First-principles data

We ran HSE06-D3(BJ)//r2SCAN+rVV10 on the reaction O-H* + HfCp(NMe2)3 → O-Hf(C5H5)(NMe2)2* + HNMe2 (HfCp(NMe2)3 = (cyclopentadienyl)tris(dimethylamido)hafnium) at a full inhibitor layer of acetylacetone (enol) (bound by Hacac + OH* → C5H7O2* + H2O; 3.3 per nm²) on a-HfO$_{2}$ slab with 6.7 surface OH per nm² (1.19 nm² cell) (remark: not checked against measurements; a surface atom is drawn up, over an unknown barrier; one patch of a glass that a learned potential made) and found that its energy change of reaction from isolated reactants to adsorbed products is 0.67 eV and its E(separated products) − E(separated reactants) is 0.74 eV.

We ran rev-vdW-DF2 on the reaction CH2C(C)CH* → CH2CC* + CH* on Ru(0001) precovered with 3.9 CN per nm² (1.02 nm² cell) (remark: this method missed its lab check on clean surfaces' barriers) and found that its activation energy from the adsorbed reactant is 0.72 eV and its E$_{TS}$(covered) − E$_{TS}$(clean), both relative to the gas phase is 0.49 eV.

We ran ωB97M-V/C-PCM//B3LYP-D4 with no outer waters on the aqueous equilibrium [GaCl5]²⁻ + Cl⁻ ⇌ [GaCl6]³⁻ (remark: the same calculation in ωB97M-V/SMD missed its lab check) and found that its log₁₀ K$_{bind}$ (25 °C) is -6.1.

We ran r2SCAN + T-matrix and Boltzmann transport on carbon substituting for boron in c-BAs (charge +1, no free-carrier scattering, 1e20 defects/cm³) (remark: this method missed its lab check on dopants that give free carriers) and found that its average phonon-defect relaxation rate 1/τ at 1.5 THz, force-constant change only is 0.0048 ns⁻¹, its average phonon-defect relaxation rate 1/τ at 2 THz, force-constant change only is 0.019 ns⁻¹, its average phonon-defect relaxation rate 1/τ at 3 THz, force-constant change only is 0.14 ns⁻¹, its average phonon-defect relaxation rate 1/τ at 4 THz, force-constant change only is 0.80 ns⁻¹, its average phonon-defect relaxation rate 1/τ at 6 THz, force-constant change only is 6.0 ns⁻¹ and its average phonon-defect relaxation rate 1/τ at 8 THz, force-constant change only is 6.7 ns⁻¹.

When the gas-phase ion-pair formation e⁻ + SiCl(OEt) → SiCl⁻ + OEt⁺ (rearranged) + e⁻ is calculated with PBE0-D3(BJ)//ωB97X-D3(BJ) (remark: not checked against measurements), the reaction threshold energy from thermochemistry at 0 K is 9.65 eV.

When an isolated pair of neutral Sn and La atoms (lowest electronic state found, classical scattering by the repulsive part of the potential, by centre-of-mass energy) is calculated with scalar-relativistic r2SCAN (remark: not checked against measurements), the MTCS at 100 eV is 6.06 Å², the MTCS at 300 eV is 3.77 Å², the MTCS at 1000 eV is 2.11 Å² and the MTCS at 3000 eV is 1.13 Å².

When Nd-doped monoclinic ZrO$_{2}$ (P21/c) with Nd on 18.8% of cation sites and charge-compensating vacancies on 4.69% of O sites (stress-free, one quasi-random Zr26Nd6O61 cell) is calculated with r2SCAN+rVV10, the mean Born charge of neodymium is 4.15 e, the mean Born charge of zirconium is 5.18 e and the mean Born charge of oxygen is -2.62 e.

We ran r2SCAN on r2SCAN+rVV10 geometries on a Hf atom (in C6H18HfN3; bonded to 3 N, and to 2 N of the surface) of the adsorbed product of the step N-Hf(NEtMe)3* + NH3 → N-Hf(NH2)(NEtMe)2* + HNEtMe (earlier: Hf(NEtMe)4 binds at N-H and loses NEtMe as HNEtMe) on β-Si3N4(0001) with 6.0 NH2 and 6.0 NH per nm² (coverage 0.67 per nm²) (remark: the product may have lower forms) and found that its Q$_{Bader}$ of Hf (ground state) is 2.41 e, its Bader charge on Hf in the core-hole state, including the charge of the hole is 2.41 e and its number of electrons gained by the adsorbate on core-hole formation from Bader analysis, which overestimates the charge transfer is 0.34.

When the aqueous equilibrium [SbCl(OH)2] + H2O ⇌ [SbCl(OH)3]⁻ + H⁺ is calculated with ωB97M-V/C-PCM//B3LYP-D4 with no outer waters and a literature proton hydration energy (remark: the same calculation in ωB97M-V/SMD missed its lab check), the acid dissociation exponent at 25 °C is 0.3.

We ran RPBE on the Σ25 (710)[001] symmetric tilt grain boundary in rock-salt TiN (remark: not checked against measurements) and found that its separation work is 0.84 J m⁻².

We ran r2SCAN+rVV10 on the reaction Hf(C2H5)2* + 2 F* → Hf vacancy + HfF2(C2H5)2(g) at a top Hf atom (originally bonded to 6 F) on amorphous-state HfF$_{4}$ (1.39 nm² cell) (remark: not checked against measurements; one site of one small amorphous model) and found that its energy change on desorption of the etch product is 3.12 eV.

We ran r2SCAN+rVV10 on the CF$_{3}$COOH/α-Al$_{2}$O$_{3}$(0001) adsorption system, bare surface (coverage 0.73 per nm², intact) (remark: at best metastable, as a reacted form is lower in r2SCAN+rVV10; a bond of the surface opens) and found that its largest change in oxygen-hydrogen bond length on adsorption is 0.030 angstrom.

We ran ωB97M-V//ωB97X-D3(BJ) on the gas-phase dissociative ionization e⁻ + AlF3(NCMe) → AlF2(NCMe) + F⁺ + 2 e⁻ (NCMe: acetonitrile) (remark: not checked against measurements) and found that its reaction threshold energy from thermochemistry at 0 K is 24.65 eV.

We ran r2SCAN+rVV10 on Sn-doped wurtzite Zn$_{0.67}$Mg$_{0.33}$O with Sn on 4.17% of cation sites and charge-compensating vacancies on 4.17% of cation sites (stress-free, one quasi-random Zn28Mg16Sn2O48 cell) (remark: this method missed its lab check) and found that its ordinary component of the high-frequency dielectric tensor, E ⊥ c is 3.64 and its ε$_{∞}$ parallel to c is 3.73.

When the reaction Al(N(CH3)2)(Cp)* → Al(N(CH3)2)* + (Cp)* on Al-terminated Al3Ta(110) is calculated with RPBE//rev-vdW-DF2, the activation energy from the adsorbed reactant is 1.31 eV.

When Si–C bond cleavage by aqueous F⁻ in the low-k organosilicate cluster model Si(OH)F$_{2}$-CH$_{3}$ (3 further explicit waters, etchant at 1 mol/L, associative path) is calculated with r2SCAN-D4/SMD//B3LYP-D4 (remark: this method missed its lab check), the ΔG(separated reactants → reactant complex) at 25 °C is 13.4 kJ/mol, the free energy of the Si–F bond-forming transition state TS1 relative to the isolated reactants at 25 °C is 21.6 kJ/mol, the ΔG(separated reactants → intermediate adduct) at 25 °C is 12.0 kJ/mol, the Gibbs energy of the second transition state relative to the separated reactants (Si-O forms, Si-C breaks and H transfer, 25 °C) is 135.7 kJ/mol and the ΔG of the product complex vs. separated reactants (25 °C) is -93.3 kJ/mol.

We ran BEEF-vdW on rescaled rev-vdW-DF2 geometries on As in place of one Ru atom 1.3 Å below the Al-terminated RuAl(100) surface (remark: the same calculation in rev-vdW-DF2 missed its lab check on pure metals; metastable, as the impurity lies over 1 eV lower away from the site) and found that its formation energy of substitutional As at the Ru site relative to AsH$_{3}$(g) − 3/2 H$_{2}$(g) and Ru(s) is 1.38 eV and its segregation energy E$_{seg}$ with respect to the same type of site at a depth of 4.3 Å (negative if this site is favoured) is 0.80 eV.

When an O atom (neighbours Ga at 1.87 Å (which has 4 O), In at 2.06 Å (4 O), Zn at 2.14 Å (4 O); 2.46 Å from the defect) at an O vacancy (charge +2; the missing O was bonded to 2 Ga and 1 Zn; nearest metals Zn at 1.7 Å, Ga at 2.6 Å, Ga at 2.8 Å, Ga at 3.6 Å and Ga at 3.7 Å) in low-density a-InGaZnO$_{4}$ model with ρ = 5.24 g·cm⁻³ (1 eV broadening, energy scale calibrated to ZnO's measured peak) is calculated with LAK with a full core hole on r2SCAN geometries (remark: not checked against measurements; a learned potential made the glass; includes a lasting rearrangement of the glass), the cross section at the 1st of 3 maxima in the O K-edge NEXAFS spectrum is 0.35 Mb, the cross section at the 2nd of 3 maxima in the O K-edge NEXAFS is 1.24 Mb and the O K-edge XANES peak cross-section (peak 3 of 3) is 0.41 Mb.

We ran r2SCAN+rVV10 on the removal of one surface atom as Ti(g) on rearranged form of bare C54-TiSi2(001), after adsorbing 7.7 H per nm² (1.57 nm² cell) (remark: not checked against measurements; a rebuilt layer, which a real surface needn't reach; an upper bound) and found that its ΔE$_{removal}$ at the most favorable site found, with any ligands drawn from the surface is 7.21 eV.

When SiHCl$_{2}$_ads → SiCl$_{2}$_ads + H_ads on silicon-terminated NiSi$_{2}$(111) is calculated with harmonic transition-state theory on r2SCAN+rVV10//rev-vdW-DF2 (remark: the same calculation in rev-vdW-DF2 missed its lab check on barriers), the log10(k$_{f}$/s⁻¹) at 200 °C is 2.9, the log10(k$_{f}$/s⁻¹) at 300 °C is 4.6, the log10(k$_{f}$/s⁻¹) at 400 °C is 5.8 and the log10(k$_{rev}$/s⁻¹) at 300 °C, per site at unit coverages is 6.3.

We ran scalar-relativistic ωB97M-V on a two-atom system of uncharged Li and Ba in free space (lowest electronic state found, relative to the separate atoms) (remark: not checked against measurements) and found that its interatomic potential energy U(r) at r = 0.35 Å is 969.0 eV, its interatomic potential energy U(r) at r = 0.4 Å is 705.5 eV, its interatomic potential energy U(r) at r = 0.45 Å is 529.2 eV, its interatomic potential energy U(r) at r = 0.5 Å is 405.0 eV, its interatomic potential energy U(r) at r = 0.6 Å is 244.5 eV and its interatomic potential energy U(r) at r = 0.7 Å is 152.5 eV.

When an In atom (neighbours O at 2.03, 2.07, 2.09 and 2.13 Å; nearest metal Ga at 3.00 Å; 2.09 Å from the defect) at an O vacancy (charge +1; the missing O was bonded to 2 In and 2 Ga; nearest metals Ga at 1.8 Å, In at 2.1 Å, In at 2.2 Å, Ga at 2.5 Å and Ga at 3.8 Å) in amorphous In-Ga mixed oxide with a molar In-to-Ga ratio of 1:2 is calculated with LAK on r2SCAN geometries (remark: a learned potential made the glass; this form is never the stable one in HSE06), the s contribution to the local spin moment in the PAW sphere is 0.008 electrons, the p-orbital spin population in the atom's PAW sphere is 0.009 electrons and the d component of the site-projected spin magnetisation (PAW sphere) is 0.009 electrons.

We ran harmonic transition-state theory on RPBE//rev-vdW-DF2 on the reaction AlCpI2* → AlCpI* + I* on Al/Sc-terminated Al3Sc(111) and found that its log10(k$_{f}$/s⁻¹) at 200 °C is 11.3, its log10(k$_{f}$/s⁻¹) at 300 °C is 11.5, its log10(k$_{f}$/s⁻¹) at 400 °C is 11.6, its log10(k$_{rev}$/s⁻¹) at 300 °C, per site at unit coverages is 8.7 and its reactive sticking coefficient at 300 °C (log10) is 0.0.

When aqueous complex formation ([Cu(H$_{2}$O)$_{6}$]^2+ + C$_{2}$H$_{7}$NO = [Cu(C$_{2}$H$_{7}$NO)(H$_{2}$O)$_{4}$]^2+ + 2 H$_{2}$O) (ligand, in any protonation state: ethanolamine) is calculated with r2SCAN-D4/SMD//B3LYP-D4 with no outer waters (remark: the same calculation in ωB97M-V/SMD missed its lab check; the method's mean absolute error on like measurements is 8.8 log units), the log₁₀ K$_{bind}$ (25 °C) is 11.2.

We ran LAK on r2SCAN geometries on an O atom (bonded to 2 In and 1 Zn; 3.81 Å from the defect) at interstitial H (charge -1; as a hydroxyl; nearest metals Zn at 2.3 Å, Ga at 2.5 Å, Zn at 2.6 Å, In at 2.8 Å and Zn at 2.9 Å) in non-crystalline In–Ga–Zn oxide with [In]:[Ga]:[Zn] = 4:2:3 (remark: such values missed their lab check; a learned potential made the glass; it may ionize in a larger cell; metals trap two of the electrons, and in HSE06 such forms are almost never as stable as charge +1; includes a lasting rearrangement of the glass) and found that its NQCC C_Q for ¹⁷O is 3.69 MHz.

We ran ωB97X-D3(BJ) on gaseous Sb(vinyl)3⁺ (doublet, rearranged, cation of: trivinylantimony) and found that its d$_{min}$(Sb–C) is 2.080 angstrom.

We ran RPBE on rescaled r2SCAN geometries on a self-supporting film (orientation (110), thickness 0.67 nm) of W (space group Im$\bar{3}$m, #229) (3 atomic layers, with 7 F atoms/nm² adsorbed in an ordered layer on the top face) (remark: not checked against measurements) and found that its energy of adsorption per fluorine atom from 1/2 F$_{2}$, negative when bound, neglecting zero-point vibrations is -3.61 eV.

We ran DFT (PBEsol) on MgO in the rock-salt structure ((111) film clamped to the lattice of NbN, space group R-3m, pseudocubic axes a ≤ b ≤ c, single domain at 0 K and fixed strain) (remark: not checked against measurements; r2SCAN+rVV10 misses the rise in permittivity seen in real (Be,Mg)O films) and found that its directionally averaged static relative permittivity ε$_{r}$ is 12.8, its out-of-plane static dielectric constant is 12.5, its static relative permittivity along the a axis is 12.8, its static relative permittivity along the b axis is 12.8 and its static k value in the c direction is 12.8.

We ran DFT (PBEsol) on the B step (close-packed, with a triangular microfacet) on the (111) surface of CoSi2 (fluorite structure, unreconstructed, terrace ending in a whole Si-Co-Si layer, one layer high, from the vicinal (553) surface with terraces 14.1 Å wide, lowest-energy edge termination in PBEsol at midway chemical potentials, whose least coordinated atom is Co with 6 neighbours, stoichiometric) and found that its E$_{step}$(unrelaxed) − E$_{step}$(relaxed) per step period is 27 meV, its number of missing neighbors within 2.76 Å per step period, in excess of those of the terraces is 1.33, its step-edge repeat length is 3.76 angstrom and its height difference between adjacent terraces is 3.07 angstrom.

When the model's 2 W atoms bonded to ten W in the electrode in a stack of W(110)/a-SiO$_{2}$/W(110) stack with 1.8 extra O atoms per nm² is calculated with PBEsol on r2SCAN geometries (remark: atoms' shifts narrowly missed their lab check; one small model of the interface; the stack has a lower, rebuilt form), the average W 4f core-level shift in the initial-state approximation, relative to the mean binding energy inside the electrode is -0.18 eV, the minimum initial-state W 4f core-level shift relative to the mean line inside the electrode is -0.25 eV and the maximum initial-state ΔE$_{B}$(W 4f) relative to the mean E$_{B}$ inside the electrode is -0.12 eV.

We ran r2SCAN+rVV10 on V_S–V_S (adjacent, opposite faces) in free-standing 1T-HfS$_{2}$ monolayer (remark: depends on the cell's size; not checked against measurements) and found that its association energy (neutral defects, isolated defects minus complex) is -0.25 eV.

When bulk SiGe (F-43m) in which 0.926% of the germanium sites are occupied by antimony (impurity density 2.2×10²⁰ cm⁻³) (ordered alloy, periodic array of neutral dopants, at the undoped r2SCAN lattice, no spin-orbit coupling) is calculated with LAK on r2SCAN geometries (remark: the same calculation in HSE06 missed its lab check), the E$_{F}$ − E$_{V}$ is 1.204 eV, the m*$_{opt}$ (electrons) is 0.342 m_0 and the bare plasma energy is 0.936 eV.